La$_{3}$ScGe$_{3}$ (P$\bar{6}$m2), Ti$_{\mathrm{Sc}}$, substitution level 1/4 by PBE => average DOS within approximately ±0.4 eV of the Fermi level 0.721 states/eV per atom, spin polarization near E$_{F}$ 8.71 %, total magnetic moment per cell 0.997 μB, largest local magnetic moment (spin contribution) 0.599 μB
HfZr (R$\bar{3}$m) by PBE => average DOS within approximately ±0.4 eV of the Fermi level 1.504 states/eV per atom
TiRuO$_{4}$ (P$\bar{4}$2$_{1}$m) by r2SCAN+SOC => average DOS within approximately ±0.4 eV of the Fermi level 0.479 states/eV per atom
WIr$_{3}$O$_{8}$ (Immm) by TPSS => average DOS within approximately ±0.4 eV of the Fermi level 0.448 states/eV per atom
MoW$_{2}$N$_{3}$ (R32), Ta$_{\mathrm{W}}$, doped with 25% tantalum by PBE => average DOS within approximately ±0.4 eV of the Fermi level 0.518 states/eV per atom
Mn$_{2}$Al$_{2}$PbGe (P4mm), Mo$_{\mathrm{Mn}}$, doped with 12.5% molybdenum by PBE+rVV10L => average DOS within approximately ±0.4 eV of the Fermi level 0.494 states/eV per atom, spin polarization near E$_{F}$ -23.02 %, total magnetic moment per cell 15 μB, largest local magnetic moment (spin contribution) 2.165 μB
InSb$_{2}$Ga$_{6}$Al$_{3}$P$_{12}$ (C2) by rev-vdW-DF2 => average DOS within approximately ±0.4 eV of the Fermi level 0.139 states/eV per atom
Mg$_{2}$Cd (Cmcm), Zn$_{\mathrm{Mg}}$ (next to 6 Cd and 6 Mg), substitution level 1/24 by PBE (remark: doubtful) => average DOS within approximately ±0.4 eV of the Fermi level 0.313 states/eV per atom